* MgAg8In2 [C2/m]: DFT (PBEsol) E_f -0.10 eV/atom
* Pt5P2 [C2/c]: DFT (PBEsol) E_f -0.43 eV/atom
* Al3In5P8 [C2/m]: MS1 (remark: doubtful: it includes the strain energy of another functional's geometry) E_f -0.03 eV/atom
* Ti4Pd3Pt [Fmm2]: DFT (PBEsol) E_f -0.67 eV/atom
* CaCd3Zn2N2As2 [Pm]: PET-MAD-S 1.6 (machine-learned potential) E_f -0.21 eV/atom
* La4Y2PSb5 [P-1]: DFT (PBEsol) E_f -1.26 eV/atom
* Mn4GaAl5 [C2/m]: SevenNet-l3i5 (machine-learned potential) E_f -0.24 eV/atom
* Pt2GeSn [Pmmn]: DFT (PBEsol) E_f -0.53 eV/atom
* Ir3RhIn4 [I4/mmm]: DFT (PBEsol) E_f -0.13 eV/atom
* Hf5Zr7Fe2Ni2 [C2]: DFT (r2SCAN) (remark: doubtful: it includes the strain energy of another functional's geometry) E_f -0.05 eV/atom
* Y6Rh5Ga [Immm]: N12 (remark: doubtful: it includes the strain energy of another functional's geometry) E_f -0.74 eV/atom
* Co2PdPtNi5 [Cm]: SevenNet-0 (machine-learned potential) E_f 0.04 eV/atom
* Co2AgAl [P3m1]: DFT (r2SCAN) E_f 0.10 eV/atom
* HfFeGe [I4/mmm]: DFT (r2SCAN) E_f -0.56 eV/atom
* Hf3ZrC2N2 [C2/m]: DFT (LDA) (remark: doubtful: it includes the strain energy of another functional's geometry) E_f -1.77 eV/atom
* Nb3VB4 [Cm]: AM05 (remark: doubtful: it includes the strain energy of another functional's geometry) E_f -0.84 eV/atom
* CoIn5 [I4/mcm]: DFT (r2SCAN) (remark: doubtful: it includes the strain energy of another functional's geometry) E_f 0.05 eV/atom
* AgInSeSO8 [Cm]: DFT (r2SCAN) E_f -1.18 eV/atom
* Zn4Cd6SeSTe8 [P1]: DFT (PBEsol) E_f -0.42 eV/atom
* Ta5RhPt4 [P4/mmm]: BLYP (remark: doubtful: it includes the strain energy of another functional's geometry) E_f -0.52 eV/atom
* Mg3HgTe2Se2 [Cmm2]: MS2 (remark: doubtful: it includes the strain energy of another functional's geometry) E_f -0.90 eV/atom
* BaPtGe3 [I4mm]: DFT (PBEsol) E_f -0.71 eV/atom
* Ir5RhSn8 [P1]: DFT (PBEsol) E_f -0.25 eV/atom
* Cs2AuCuSe2 [C2/m]: DFT (PBEsol) E_f -0.72 eV/atom
* LuAlH6 [Fm-3m]: DFT (PBEsol) E_f -0.08 eV/atom
* Hf6MnZn5 [Immm]: r²SCAN+rVV10 (remark: doubtful: it includes the strain energy of another functional's geometry) E_f -0.22 eV/atom
* NbAuAl [I4mm]: DFT (r2SCAN) E_f -0.34 eV/atom
* W3SeS [Cmcm]: optB88-vdW (remark: doubtful: it includes the strain energy of another functional's geometry) E_f 0.00 eV/atom
* YRu2CP [Cmcm]: SOGGA (remark: doubtful: it includes the strain energy of another functional's geometry) E_f -0.73 eV/atom
* TaWMo [I4mm]: DFT (r2SCAN) E_f -0.15 eV/atom
* Au5Ag2 [C2/c]: r²SCAN+SOC (remark: doubtful: it includes the strain energy of another functional's geometry) E_f -0.05 eV/atom
* La2Al2SiGeO10 [C2]: SevenNet-l3i5+D3(BJ) (machine-learned potential) E_f -3.00 eV/atom